r²SCAN-D4//PBE0-D3(BJ) gives the gas-phase reaction Ti(MeCp)(NH2)3 → Ti(MeCp)(NH2)2 + NH2 (remark: not checked against measurements) a ΔH_diss(298 K) of the bond of 320.2 kJ mol⁻¹.

ωB97M(2)//PBE0-D3(BJ) gives the gas-phase reaction TeH(iBu) → TeH + iBu (remark: spin-orbit coupling is treated only roughly) a ΔH_diss(298 K) of the bond of 223.4 kJ mol⁻¹.

ωB97M(2)//PBE0-D3(BJ) gives the gas-phase reaction BBr3(NMe3) → BBr3 + NMe3 (remark: this method missed its lab check) a ΔH_diss(298 K) of the bond of 144.9 kJ mol⁻¹.

PBE0-D3(BJ) predicts that the gas-phase reaction Zn(acac)2(thf) → Zn(acac)2 + THF (acac: acetylacetonato, thf: tetrahydrofuran) (remark: not checked against measurements) has a ΔH_diss(298 K) of the bond of 19.9 kJ mol⁻¹ and a reaction entropy at a temperature of 298 K and a pressure of 1 bar of 159 J/(mol K).

CCSD(T)//PBE0-D3(BJ) gives the gas-phase reaction SnF2 → SnF + F (remark: spin-orbit coupling is treated only roughly) a ΔH_diss(298 K) of the bond of 503.4 kJ mol⁻¹.

ωB97M-V//PBE0-D3(BJ) gives the gas-phase reaction MoF5(NiPr2) → MoF5 + NiPr2 (remark: not checked against measurements; unsure, as CCSD(T) disagrees) a ΔH_diss(298 K) of the bond of 173.7 kJ mol⁻¹, a Δ_rG (298 K, 1 bar) of 110 kJ mol⁻¹, a Δ_rG (500 K, 1 bar) of 66 kJ mol⁻¹ and a Δ_rG (700 K, 1 bar) of 24 kJ mol⁻¹.

r²SCAN-D4//PBE0-D3(BJ) gives the gas-phase reaction W(PF3)5 → W(PF3)4 + PF3 (remark: this method missed its lab check) a ΔH_diss(298 K) of the bond of 196.4 kJ mol⁻¹.

ωB97M(2)//PBE0-D3(BJ) predicts that the gas-phase reaction Ta(NEt)F3 → Ta(NEt)F2 + F has a ΔH_diss(298 K) of the bond of 619.5 kJ mol⁻¹.

ωB97M(2)//PBE0-D3(BJ) gives the gas-phase reaction SnMe2(NMe2)2 → SnMe(NMe2)2 + Me a ΔH_diss(298 K) of the bond of 278.7 kJ mol⁻¹.

ωB97M(2)//PBE0-D3(BJ) gives the gas-phase reaction Mn(EtCp)2 → Mn(EtCp) + EtCp (remark: not checked against measurements; the functionals disagree widely; far from the other functionals; a ground state's spin is unsure) a ΔH_diss(298 K) of the bond of 402.5 kJ mol⁻¹.

ωB97M-V//PBE0-D3(BJ) predicts that the gas-phase reaction Si(NHiPr)(OMe)3 → Si(OMe)3 + NHiPr (remark: not checked against measurements) has a ΔH_diss(298 K) of the bond of 467.3 kJ mol⁻¹, a Δ_rG (298 K, 1 bar) of 408 kJ mol⁻¹, a Δ_rG (500 K, 1 bar) of 365 kJ mol⁻¹ and a Δ_rG (700 K, 1 bar) of 323 kJ mol⁻¹.

PBE0-D3(BJ) predicts that the gas-phase reaction GaMe2(OSiH3) → GaMe(OSiH3) + Me (remark: not checked against measurements) has a ΔH_diss(298 K) of the bond of 304.4 kJ mol⁻¹ and a reaction entropy at a temperature of 298 K and a pressure of 1 bar of 149 J/(mol K).

r²SCAN-D4//PBE0-D3(BJ) predicts that the gas-phase reaction SiEtCl3 → SiCl3 + Et has a ΔH_diss(298 K) of the bond of 343.0 kJ mol⁻¹.

PBE0-D3(BJ) predicts that the gas-phase reaction Cu(acac)(C2Me2) → Cu(acac) + butyne (C2Me2: 2-butyne, acac: acetylacetonato, butyne: 2-butyne) (remark: this method missed its lab check) has a ΔH_diss(298 K) of the bond of 162.4 kJ mol⁻¹ and a reaction entropy at a temperature of 298 K and a pressure of 1 bar of 164 J/(mol K).

CCSD(T)//PBE0-D3(BJ) predicts that the gas-phase reaction Co(MeCp)(C4H6) → Co(MeCp) + butadiene (C4H6: butadiene) (remark: not checked against measurements; a large T1 diagnostic; the program warned about an electronic state) has a ΔH_diss(298 K) of the bond of 333.5 kJ mol⁻¹.

ωB97M-V//PBE0-D3(BJ) gives the gas-phase reaction BCl3(C2H4) → BCl3 + C2H4 (remark: this method missed its lab check; a ligand is only loosely held) a ΔH_diss(298 K) of the bond of 7.1 kJ mol⁻¹, a Δ_rG (298 K, 1 bar) of -23 kJ mol⁻¹, a Δ_rG (500 K, 1 bar) of -48 kJ mol⁻¹ and a Δ_rG (700 K, 1 bar) of -73 kJ mol⁻¹.